First-principles data

| Crystal | Case | Functional | Remark | Result |
|---|---|---|---|---|
| polar o-phase (Pca21) Hf0.5Zr0.5O2 (111) layer between two grounded Pt (111) contacts | 6 cation planes thick, ordered alloy, fcc Pt strained to fit the film, abrupt single-domain model, polarization counted from cubic fluorite, with 1/2 O removed and 1/2 N added for each outermost cation at its top interface, polarized toward the top interface | r2SCAN+rVV10 | not checked against measurements; an electrode reconstructed | polarization along the film normal for the mid-film structure at zero electric field, with respect to cubic fluorite 29.9 μC/cm2; electric flux density at the center of the film 29.3 μC/cm2; εzz at the film center (relative to bulk at the same in-plane lattice) 0.1 % |
| short-circuited TaC(111)/Al0.75Y0.25N(0001)/TaC(111) capacitor with a wurtzite film and C-terminated electrodes | 8 cation planes thick, ordered alloy with zigzag chains of the rarer cation, rock-salt TaC strained to fit the film, abrupt single-domain model | r2SCAN+rVV10 | not checked against measurements; the electrode is strained by up to 6.2% | polarization along the film normal for the mid-film geometry at zero electric field, with respect to the layered hexagonal structure 119.3 μC/cm2; electric flux density at the center of the film 121.8 μC/cm2; εzz at the film center (relative to bulk at the same in-plane lattice) 0.4 % |
| orthorhombic (Pca2_1) ZrO2(001) ferroelectric capacitor with W(110) electrodes at zero bias | 8 cation planes thick, bcc W strained to fit the film, abrupt single-domain model, polarization counted from cubic fluorite, with 1/2 O added and 1/2 H added for each outermost cation at its top interface, polarized toward the top interface | r2SCAN+rVV10 | not checked against measurements | polarization along the film normal for the mid-film structure at zero electric field, with respect to cubic fluorite 51.1 μC/cm2; electric flux density at the center of the film 50.5 μC/cm2; εzz at the film center (relative to bulk at the same in-plane lattice) 0.0 %; average out-of-plane polar off-centering of cations relative to anions in the bulk 0.29 angstrom |
| a shorted capacitor of polar (Pca21) Hf0.5Zr0.5O2 (111) between Ir(111) electrodes | 6 cation planes thick, ordered alloy, fcc Ir strained to fit the film, abrupt single-domain model, polarization counted from cubic fluorite, with 1/2 O removed and 1/2 F added for each outermost cation at its top interface, polarized away from the top interface | r2SCAN+rVV10 | not checked against measurements | polarization along the film normal for the mid-film structure at zero electric field, with respect to cubic fluorite 35.9 μC/cm2; electric flux density at the center of the film 37.2 μC/cm2; εzz at the film center (relative to bulk at the same in-plane lattice) -0.1 %; average out-of-plane polar off-centering of cations relative to anions in the bulk 0.17 angstrom |
| a shorted capacitor of polar (Pca21) HfO2 (111) between Ru(0001) electrodes | 6 cation planes thick, hcp Ru strained to fit the film, abrupt single-domain model, polarization counted from cubic fluorite, with 1/2 F added for each outermost cation at its top interface, polarized away from the top interface | r2SCAN+rVV10 | not checked against measurements | polarization along the film normal for the mid-film structure at zero electric field, with respect to cubic fluorite 29.3 μC/cm2; electric flux density at the center of the film 28.6 μC/cm2; εzz at the film center (relative to bulk at the same in-plane lattice) 0.1 %; average out-of-plane polar off-centering of cations relative to anions in the bulk 0.17 angstrom |
| shorted capacitor of tetragonal (P42/nmc) Hf0.5Zr0.5O2 (100) between O-ended RuO2(100) electrodes | 8 cation planes thick, ordered alloy, clamped to the polar phase's lattice, pseudocubic indices, fourfold axis in the plane along the polar phase's long axis, rutile RuO2 strained to fit the film, abrupt single-domain model | r2SCAN+rVV10 | not checked against measurements; an electrode reconstructed | polarization along the film normal for the mid-film structure at zero electric field, with respect to cubic fluorite 1.2 μC/cm2; electric flux density at the center of the film 1.1 μC/cm2; εzz at the film center (relative to bulk at the same in-plane lattice) 0.1 % |
| shorted ferroelectric capacitor with P4mm KNbO3(001) meeting the terminal Co plane of CoAl(001) at both interfaces | 16 cation planes thick, ending in NbO2 below and KO above, CsCl-type CoAl strained to fit the film, abrupt single-domain model, polarized toward the top interface, reached by spontaneous reversal from the opposite polarity | r2SCAN+rVV10 | not checked against measurements; carriers spilled into the film in r2SCAN+rVV10, so barriers and fields reflect a pinned band edge, not the interface | out-of-plane polarization of the mid-film structure, evaluated at zero field 30.8 μC/cm2 |
| TaN(111)/t-Hf0.5Zr0.5O2(100)/TaN(111) capacitor (P42/nmc film, Ta-terminated electrodes) under short-circuit boundary conditions | 8 cation planes thick, ordered alloy, clamped to the polar phase's lattice, pseudocubic indices, fourfold axis in the plane along the polar phase's long axis, rock-salt TaN strained to fit the film, abrupt single-domain model | r2SCAN+rVV10 | not checked against measurements; some inner layers became distorted; an electrode reconstructed | polarization along the film normal for the mid-film structure at zero electric field, with respect to cubic fluorite 3.8 μC/cm2; εzz at the film center (relative to bulk at the same in-plane lattice) 0.1 % |
| wurtzite-phase AlN (0001) layer between two grounded Ru (0001) contacts | 8 cation planes thick, hcp Ru strained to fit the film, abrupt single-domain model, with 2/3 N added for each outermost cation at its top interface, polarized away from the top interface | r2SCAN+rVV10 | not checked against measurements | polarization along the film normal for the mid-film geometry at zero electric field, with respect to the layered hexagonal structure 138.7 μC/cm2; electric flux density at the center of the film 141.8 μC/cm2; εzz at the film center (relative to bulk at the same in-plane lattice) 0.4 %; average out-of-plane polar off-centering of cations relative to anions in the bulk 0.59 angstrom |
| a shorted capacitor of tetragonal (P4mm) BaTiO3 (001) between Pt(001) electrodes | 17 cation planes thick, ending in TiO2, fcc Pt strained to fit the film, abrupt single-domain model, with Nb in place of all the outermost cations at its top interface, polarized toward the top interface, reached by spontaneous reversal from the opposite polarity | r2SCAN+rVV10 | not checked against measurements | out-of-plane polarization of the mid-film structure, evaluated at zero field 36.3 μC/cm2; electric flux density at the center of the film 36.8 μC/cm2; εzz at the film center (relative to bulk at the same in-plane lattice) 0.2 %; average out-of-plane polar off-centering of cations relative to anions in the bulk 0.14 angstrom |